Computed values

orthorhombic LaRhO₃, V_O center, 8d site (0.2, 0.55, 0.7) by HSE06 -> transition level above valence band (+1/0) 0.11 eV, transition level below conduction band (+1/0) 2.02 eV, transition level above valence band (0/-1) 1.20 eV, transition level below conduction band (0/-1) 0.93 eV
Sr₂Bi₂O₂S₃ (space group C2/m), Sn_Bi center by DD-RSH-CAM -> transition level above valence band (+1/-1) 1.03 eV, transition level below conduction band (+1/-1) 1.24 eV
Ag₃NbSe₂S₂ (space group Cmm2), V_Se center by r²SCAN+rVV10 with HSE06 band edges -> transition level above valence band (0/-1) 2.08 eV, transition level below conduction band (0/-1) 0.20 eV
Na2Ge3P3 (space group C2/m), P vacancy, site 4i at 0.25 0 0.8 by r²SCAN with HSE06 band edges -> transition level above valence band (0/-1) 0.78 eV, transition level below conduction band (0/-1) 0.95 eV
AgMnO₄ (space group P2₁/c), V_Ag center by r²SCAN with HSE06 band edges -> transition level above valence band (0/-1) 0.18 eV, transition level below conduction band (0/-1) 1.26 eV
KNa2YSi6O15 (space group Imma), O vacancy, site 8h at 0 0.12 0.41 by r²SCAN with HSE06 band edges (remark: further charges may be stable) -> transition level above valence band (+2/0) 3.41 eV, transition level below conduction band (+2/0) 3.30 eV
MgCdTe₂ (space group Pmc2₁), Teᵢ center by HSE06 (remark: further charges may be stable) -> transition level above valence band (+2/+1) 0.20 eV, transition level below conduction band (+2/+1) 2.21 eV, transition level above valence band (+1/0) 0.48 eV, transition level below conduction band (+1/0) 1.94 eV, transition level above valence band (0/-2) 2.37 eV, transition level below conduction band (0/-2) 0.04 eV
ZnIn₂TeSe₃ (space group P1), Mg_In center, position 1a, x/a = 0.49, y/b = 0.52, z/c = 0.0 by r²SCAN+rVV10 with HSE06 band edges (remark: further charges may be stable) -> transition level above valence band (0/-1) 0.05 eV, transition level below conduction band (0/-1) 1.61 eV
In₇AlAs₈ (space group F-43m), V_As center, Wyckoff 16e, x = 0.88, y = 0.88, z = 0.88 by DD-RSH-CAM (remark: further charges may be stable) -> transition level above valence band (+1/0) 0.78 eV, transition level below conduction band (+1/0) 0.00 eV
LaAgOS (space group P4/nmm), V_La center by HSE06 (remark: The perfect crystal gains by a distortion that a defect or a carrier set off in another calculation, so it is probably unstable at 0 K, and these numbers are for the undistorted form) -> transition level above valence band (0/-1) 0.02 eV, transition level below conduction band (0/-1) 2.35 eV, transition level above valence band (-1/-2) 0.08 eV, transition level below conduction band (-1/-2) 2.29 eV, transition level above valence band (-2/-3) 0.19 eV, transition level below conduction band (-2/-3) 2.19 eV
Si₂Se (space group Cmcm), N_Se center by HSE06 -> transition level above valence band (0/-1) 0.05 eV, transition level below conduction band (0/-1) 0.45 eV
monoclinic HfO₂, Zr_Hf–Zr_Hf complex by PBE0 -> transition level above valence band (0/-1) 5.88 eV
Te₂O₃F₂ (space group P-1), V_F center, lattice site 2i, frac. coords [0.39, 0.8, 0.52] by DD-RSH-CAM (remark: further charges may be stable) -> transition level above valence band (+1/-1) 3.74 eV, transition level below conduction band (+1/-1) 2.10 eV
h-BN, N_B–Al_B complex by HSE06 (remark: some electrons of Al_B–N_B(-2) may be the host's own; the host may rearrange around Al_B–N_B(-2)) -> transition level above valence band (0/-2) 4.87 eV, transition level below conduction band (0/-2) 0.68 eV
CaSc₂O₄ (space group Fd-3m), Sc_Ca center by DD-RSH-CAM (remark: further charges may be stable) -> transition level above valence band (+1/0) 7.16 eV, transition level below conduction band (+1/0) 0.23 eV
BiBO₃ (space group P2₁/c), V_Bi center by r²SCAN with HSE06 band edges -> transition level above valence band (-2/-3) 1.33 eV, transition level below conduction band (-2/-3) 3.10 eV